Sr2B2S5 (space group P1) by HSE → lattice constant a 5.697 Å, lattice constant b 6.065 Å, lattice constant c 8.065 Å